crystal  symmetry  case  functional  remark  result
Ga2Se3TeZn  P1  conduction electrons  r2SCAN+SOC  -  Seebeck coefficient (1e+18 cm⁻³ doping, 600 K) -429 μV/K; Seebeck coefficient (1e+19 cm⁻³ doping, 600 K) -244 μV/K; Seebeck coefficient (1e+20 cm⁻³ doping, 600 K) -108 μV/K
Ba3O6Sn2Sr  P-3m1  hole carriers  HSE06+SOC  -  Seebeck coefficient (1e+18 cm⁻³ doping, 600 K) 577 μV/K; Seebeck coefficient (1e+19 cm⁻³ doping, 600 K) 380 μV/K; Seebeck coefficient (1e+20 cm⁻³ doping, 600 K) 195 μV/K; Seebeck coefficient (1e+21 cm⁻³ doping, 600 K) 70 μV/K
yttrium(III) selenide  Fddd  conduction electrons  HSE06+SOC  -  Seebeck coefficient (1e+18 cm⁻³ doping, 600 K) -583 μV/K; Seebeck coefficient (1e+19 cm⁻³ doping, 600 K) -386 μV/K; Seebeck coefficient (1e+20 cm⁻³ doping, 600 K) -198 μV/K; Seebeck coefficient (1e+21 cm⁻³ doping, 600 K) -56 μV/K
Ag2Sc2TiS6  P-31m  electrons  HSE06+SOC  -  Seebeck coefficient (1e+18 cm⁻³ doping, 600 K) -670 μV/K; Seebeck coefficient (1e+19 cm⁻³ doping, 600 K) -472 μV/K; Seebeck coefficient (1e+20 cm⁻³ doping, 600 K) -278 μV/K; Seebeck coefficient (1e+21 cm⁻³ doping, 600 K) -112 μV/K
C6H3Li2N3O7  P21  conduction electrons  r2SCAN+SOC  -  Seebeck coefficient (1e+18 cm⁻³ doping, 600 K) -743 μV/K; Seebeck coefficient (1e+19 cm⁻³ doping, 600 K) -544 μV/K; Seebeck coefficient (1e+20 cm⁻³ doping, 600 K) -346 μV/K; Seebeck coefficient (1e+21 cm⁻³ doping, 600 K) -149 μV/K
IrSbSe4  C2/m  hole carriers  HSE06+SOC  -  Seebeck coefficient (1e+18 cm⁻³ doping, 600 K) 573 μV/K; Seebeck coefficient (1e+19 cm⁻³ doping, 600 K) 376 μV/K; Seebeck coefficient (1e+20 cm⁻³ doping, 600 K) 191 μV/K; Seebeck coefficient (1e+21 cm⁻³ doping, 600 K) 82 μV/K
As2LaP3  P21/m  conduction electrons  r2SCAN+SOC  The undoped crystal's own electrons and holes change the coefficient by 10 μV/K or more up to 10²⁰ per cm³ at 300 K, up to 10²⁰ at 600 K and up to 10²⁰ at 900 K, and the second set's often at heavier doping and lower temperature too. Those values, of which some even have their sign reversed, hang on the overlap, and on giving electrons and holes the same relaxation time. r2SCAN can close a real gap. HSE06 gives these bands a gap of 0.09 eV  Seebeck coefficient (1e+18 cm⁻³ doping, 600 K) -2 μV/K; Seebeck coefficient (1e+19 cm⁻³ doping, 600 K) -8 μV/K; Seebeck coefficient (1e+20 cm⁻³ doping, 600 K) -61 μV/K; Seebeck coefficient (1e+21 cm⁻³ doping, 600 K) -60 μV/K
CaSn4Te5  I4/mmm  holes  HSE06+SOC  -  Seebeck coefficient (1e+18 cm⁻³ doping, 600 K) 294 μV/K; Seebeck coefficient (1e+19 cm⁻³ doping, 600 K) 238 μV/K; Seebeck coefficient (1e+20 cm⁻³ doping, 600 K) 131 μV/K; Seebeck coefficient (1e+21 cm⁻³ doping, 600 K) 45 μV/K
AgBiS4Zr  Imma  conduction electrons  HSE06+SOC  -  Seebeck coefficient (1e+18 cm⁻³ doping, 600 K) -556 μV/K; Seebeck coefficient (1e+19 cm⁻³ doping, 600 K) -361 μV/K; Seebeck coefficient (1e+20 cm⁻³ doping, 600 K) -185 μV/K; Seebeck coefficient (1e+21 cm⁻³ doping, 600 K) -48 μV/K
CuMgP2Y  P3m1  conduction electrons  r2SCAN+SOC  The undoped crystal's own electrons and holes change the coefficient by 10 μV/K or more up to 10¹⁹ per cm³ at 600 K and up to 10²⁰ at 900 K, and the second set's often at heavier doping and lower temperature too. Those values, of which some even have their sign reversed, hang on the gap, and on giving electrons and holes the same relaxation time. r2SCAN usually makes a gap too narrow. HSE06 gives these bands a gap of 0.77 eV  Seebeck coefficient (1e+18 cm⁻³ doping, 600 K) -91 μV/K; Seebeck coefficient (1e+19 cm⁻³ doping, 600 K) -386 μV/K; Seebeck coefficient (1e+20 cm⁻³ doping, 600 K) -232 μV/K; Seebeck coefficient (1e+21 cm⁻³ doping, 600 K) -95 μV/K
YAM (YAM)  -  hole carriers  HSE06+SOC  The holes are so heavy that they may hop rather than move in bands, which the calculation assumes  Seebeck coefficient (1e+18 cm⁻³ doping, 600 K) 828 μV/K; Seebeck coefficient (1e+19 cm⁻³ doping, 600 K) 630 μV/K; Seebeck coefficient (1e+20 cm⁻³ doping, 600 K) 431 μV/K; Seebeck coefficient (1e+21 cm⁻³ doping, 600 K) 233 μV/K
Ca3P4  Fdd2  holes  r2SCAN+SOC  The undoped crystal's own electrons and holes change the coefficient by 10 μV/K or more up to 10¹⁹ per cm³ at 900 K, and the second set's often at heavier doping and lower temperature too. Those values hang on the gap, and on giving electrons and holes the same relaxation time. r2SCAN usually makes a gap too narrow. HSE06 gives these bands a gap of 1.47 eV  Seebeck coefficient (1e+18 cm⁻³ doping, 600 K) 733 μV/K; Seebeck coefficient (1e+19 cm⁻³ doping, 600 K) 535 μV/K; Seebeck coefficient (1e+20 cm⁻³ doping, 600 K) 337 μV/K; Seebeck coefficient (1e+21 cm⁻³ doping, 600 K) 143 μV/K